{"compound": "Hf2ZrTi2S10", "system": "isolated sheet, -0.5% uniaxial strain in its plane, at right angles to a shortest lattice vector", "method": "GGA-PBEsol", "E_vac − E_VBM [eV]": 6.05}
{"compound": "W2S3Se", "system": "isolated sheet", "method": "DFT-LDA", "remark": "doubtful", "E_vac − E_VBM [eV]": 5.58}
{"compound": "MoSSe", "system": "isolated sheet", "method": "GGA-PBE", "remark": "doubtful", "E_vac − E_VBM [eV]": 6.03}
{"compound": "SbAsN2", "system": "isolated sheet", "method": "LAK", "E_vac − E_VBM [eV]": 5.10}
{"compound": "InCl3", "system": "isolated sheet", "method": "PW91", "E_vac − E_VBM [eV]": 8.25}
{"compound": "InGaS2", "system": "isolated sheet, +2% biaxial strain in its plane", "method": "r²SCAN", "remark": "doubtful", "E_vac − E_VBM [eV]": 6.36}
{"compound": "InGa5Te5Se", "system": "isolated sheet, +0.75% biaxial strain in its plane", "method": "RPBE", "remark": "doubtful", "E_vac − E_VBM [eV]": 5.24}
{"compound": "SnSb2S2Te2", "system": "isolated sheet, +4% biaxial strain in its plane", "method": "GGA-PBE", "remark": "doubtful", "E_vac − E_VBM [eV]": 5.29}
{"compound": "PbO", "system": "isolated sheet", "method": "GGA-PBEsol", "E_vac − E_VBM [eV]": 4.70}
{"compound": "InGaSe2", "system": "sheet", "method": "GGA-PBE", "remark": "doubtful", "E_vac − E_VBM [eV]": 5.98}
{"compound": "HfZrSe4", "system": "isolated sheet", "method": "DFT-LDA", "E_vac − E_VBM [eV]": 5.71}
{"compound": "Cr2I2ClBr3", "system": "sheet, +0.5% biaxial strain in its plane", "method": "SCAN", "remark": "doubtful", "E_vac − E_VBM [eV]": 6.82}
{"compound": "GeSe", "system": "sheet", "method": "HSE", "E_vac − E_VBM [eV]": 4.41}
{"compound": "W2Mo2S5Se3", "system": "isolated sheet", "method": "GGA-PBEsol", "remark": "doubtful", "E_vac − E_VBM [eV]": 5.33}
{"compound": "Bi2InSb3Te9", "system": "isolated sheet", "method": "revPBE", "remark": "doubtful", "E_vac − E_VBM [eV]": 4.89}
{"compound": "WMo2S6", "system": "sheet, +1.2% biaxial strain in its plane", "method": "TPSS", "E_vac − E_VBM [eV]": 5.83}
{"compound": "GaSe", "system": "isolated sheet, +1% uniaxial strain along a shortest lattice vector, other dimensions held", "method": "GGA-PBE", "E_vac − E_VBM [eV]": 5.79}
{"compound": "CdTeMoO6", "system": "isolated sheet, +3% uniaxial strain in its plane, at right angles to a shortest lattice vector, other dimensions held", "method": "r²SCAN", "E_vac − E_VBM [eV]": 8.38}
{"compound": "Ga2SeS", "system": "sheet", "method": "GGA-PBEsol", "remark": "doubtful", "E_vac − E_VBM [eV]": 6.12}
{"compound": "In2SeS", "system": "sheet", "method": "r2SCAN+D3(BJ)", "remark": "doubtful", "E_vac − E_VBM [eV]": 6.53}
{"compound": "ZrSe2", "system": "isolated sheet", "method": "HSEsol", "E_vac − E_VBM [eV]": 6.17}
{"compound": "Hf2S2SeTe", "system": "isolated sheet", "method": "GGA-PBE", "remark": "doubtful", "E_vac − E_VBM [eV]": 5.21}
{"compound": "MnBr2", "system": "isolated sheet, +1% biaxial strain in its plane", "method": "GGA-PBE", "E_vac − E_VBM [eV]": 6.08}
{"compound": "W2MoS6", "system": "isolated sheet, +4.8% uniaxial strain along a shortest lattice vector, other dimensions held", "method": "GGA-PBE", "E_vac − E_VBM [eV]": 5.68}